Simulation summary

compound; case; functional; result
corundum (alumina); O-site Cl adjacent to O-site N (ClO–NO), C1 geometry, q = 0; PBEsol at r2SCAN's lattice; interatomic distance d_N–Al from the defect N, averaged over 3 adjacent Al atoms 1.852 angstrom
wurtzite aluminum nitride; Al-site Hf adjacent to a native N interstitial (Hf_Al–N_i), Cs-symmetric defect, net charge -2; RPBE at r2SCAN's lattice; average N–Al bond length (3 bonds of the defect N, 72-site supercell, single k-point) 1.981 angstrom